With r2SCAN, we obtain for Zr5Co4Zn [#123] a shear modulus of 62.7 GPa, a Young's modulus E of 162 GPa, a Poisson ratio (ν) of 0.29, a calculated density of 7.43 g/cm3, a bulk modulus under hydrostatic loading of 128 GPa and a universal elastic anisotropy (AU) of 0.05.
Calculations on MgPdSn [#216] with HSE06 yield a calculated energy gap of 0.00 eV.
Calculations on NaGdCu6O8 [#200] with r2SCAN+U yield an average volume per atom of 10.7 Å³/atom.
Calculations on Sc2ZrGa [#123] with r2SCAN yield a local magnetic moment on Sc of 0.41 μB, a local magnetic moment on Zr of 0.71 μB and a local magnetic moment on Ga of -0.07 μB.
With r2SCAN, we obtain for MnIn2Cr2S6 [#12] a shortest Cr–S bond length of 2.44 Å, a shortest Mn–S bond length of 2.52 Å and a shortest In–S bond length of 2.68 Å.
With r2SCAN, we obtain for Y2Pd5Ge3 [#36] an E_form of -0.80 eV atom⁻¹.
Calculations on FeTiF6 [#2] with r2SCAN+U yield a single-crystal elastic constant C24 of -20.9 GPa, a single-crystal elastic constant C25 of 5.7 GPa, a single-crystal elastic constant C26 of 3.6 GPa, a single-crystal elastic constant C34 of -0.3 GPa, a single-crystal elastic constant C35 of 0.4 GPa and a single-crystal elastic constant C36 of -1.0 GPa.
Calculations on CuInF6 [C2/m] with r2SCAN+rVV10 shifted to the HSE06 gap yield an energy at which direct absorption first reaches 1 per micrometre of 4.04 eV, a calculated absorption onset relative to the band gap of 0.13 eV, an energy at which direct absorption first reaches 10 per micrometre of 4.11 eV, a linear absorption coefficient (direct transitions, 589 nm) of 0.00 per μm and a η_max of an ideal 0.5 μm thick solar cell (direct transitions only) of 0.0 %.